Calculated properties

Mo6Co7 mu phase, at 3 GPa
functional: PBEsol
volume change: -1.004 %

Zr-Ir-Al-Ga compound Zr2Ir2Al3Ga (Cm, monoclinic), +2% biaxial strain in the (010) plane
functional: r²SCAN
volume: 17.2 Å3/atom

C8H26B2N4 (P-1, triclinic)
functional: rVV10
volume: 7.4 Å3/atom

strontium lanthanum lead oxide (SrLa2PbO6) (R-3, rhombohedral)
functional: PBEsol
remark: without LO-TO splitting
highest phonon wavenumber at q = 0 (without LO–TO splitting): 545 1/cm

Ti-Zn-Ga compound Ti5ZnGa2 (I4/mmm, tetragonal)
functional: HSE06
calculated band-gap energy: 0.00 eV

Ce-Ni-Mg-Al compound CeNiMg3Al (Cmcm, orthorhombic)
functional: LDA
density of states within about 0.4 eV of the Fermi energy: 2.066 states/eV per atom
electron spin polarization in an energy window around E_F: 32.21 %
highest spin magnetic moment among all atomic sites: 0.526 Bohr magnetons

HgSnBi2 (Fm-3m), at 1.5 GPa
functional: PBEsol
calculated band-gap energy: 0.00 eV

BaHfV2O8 (P-3m1)
functional: SCAN
volume: 16.4 Å3/atom

Rh-Ni-Ga compound Rh3NiGa2 (P-3m1, trigonal)
functional: MACE-MPA-0 (machine-learned potential)
bulk modulus B: 199 GPa

SiSeS (Pm, monoclinic)
functional: r2SCAN+D3(BJ)
formation energy from the elements: -0.65 eV atom⁻¹

calcium chromium sulfide (CaCr2S4) (P2/m, monoclinic), spins 120° spiral
functional: AM05
highest spin magnetic moment among all atomic sites: 2.838 Bohr magnetons
total energy with respect to the solution started from parallel spins: -1.618 meV per Cr atom

rubidium yttrium indium iodide (RbYIn2I6) (R3, rhombohedral)
functional: r2SCAN+rVV10
remark: doubtful: it includes the strain energy of another functional's geometry
formation energy from the elements: -1.38 eV atom⁻¹

C9H5N (P-1, triclinic)
functional: r2SCAN+rVV10
hole effective mass (harmonic mean over directions): 3.051 m_0

Ti-Mo compound Ti3Mo5 (P4/mmm, tetragonal)
functional: r²SCAN
volumetric mass density: 8.222 g/cm3
average nearest-neighbor distance ⟨d_NN⟩: 2.698 Å
lattice constant a: 3.145 Å
cell parameter along the c axis: 12.73 Å
d_min(Mo–any atom): 2.662 Å

HfZr3Co4Pt4In4 (P-43m, cubic), spins parallel
functional: HISS
magnetic moment per atom: 0.50 Bohr magnetons per atom

nickel magnesium arsenide (NiMgAs) (F-43m, cubic)
functional: r²SCAN
C44: 43.67 GPa
VRH Poisson's ratio: 0.319
speed of sound (longitudinal, polycrystalline): 5.389 km/s
polycrystalline shear wave velocity: 2.781 km/s
Debye temperature from elastic constants: 370.1 K